harmonic transition-state theory on rev-vdW-DF2 run on loss of CH3CH(CH2)CH3 from adsorbed Al(CH3CH(CH2)CH3)F2, giving AlF2* + CH3CH(CH2)CH3* on Al-terminated D023-ZrAl3(110) (remark: this method missed its lab check on barriers) finished: log10 of the forward rate constant in s⁻¹ (200 °C) = 6.7, log10 of the forward rate constant in s⁻¹ (300 °C) = 7.8, log10 of the forward rate constant in s⁻¹ (400 °C) = 8.6, log10 of the backward rate constant in s⁻¹ (300 °C, per site at unit coverages) = 10.9, log10 of the reaction probability per collision from the gas (300 °C) = 0.0
HSE06 on r2SCAN geometries run on amorphous In-Ga-Zn-O (In:Ga:Zn = 1:4:1), Ga atom (bonded to 4 O; to 5 O without the defect; 3.85 Å from the defect) at an O vacancy (charge +2; the missing O was bonded to 2 Ga and 2 Zn; nearest metals Ga at 2.0 Å, Zn at 2.4 Å, Ga at 2.8 Å, Zn at 2.9 Å and Zn at 3.3 Å) (remark: such values missed their lab check; a learned potential made the glass) finished: quadrupole coupling C_Q of ⁷¹Ga = 19.2 MHz
GGA-PBEsol run on α-Al2O3(0001) surface without adsorbates, band of the rock of CH3 bonded to N (the 4th highest in wavenumber of 4 such; 5 modes per cell) at the reacting site after the step SiMe2(NMe2)2 → SiMe2(NMe2)* + NMe2*, 1.4 nm² cell (remark: not checked against measurements; other bonds also changed, which the equation doesn't show; the product may have lower forms; rough, from few k-points) finished: infrared intensity (per cell, summed over both in-plane directions) = 77 km/mol
HSE06+D3(BJ) run on extra oxygen atom in an interstitial position near the boundary between HfO2 (amorphous) and MoS2 (monolayer), 0.4 Å into the monolayer MoS2 from interface 1, bonded to 3 Hf at charge +1, bonded to 3 Hf at charge -2 (remark: one site in one model; one charge is only metastable; includes a wider rearrangement of the stack; the defect moves or rebonds away from this site; not converged with the cell's size; its depth differs with its charge; this method missed its lab check) finished: transition level above valence band of monolayer MoS2 (0/-1) = 2.97 eV, transition level below conduction band of monolayer MoS2 (0/-1) = -0.85 eV, transition level above valence band of amorphous HfO2 (0/-1) = 3.80 eV, transition level below conduction band of amorphous HfO2 (0/-1) = 1.76 eV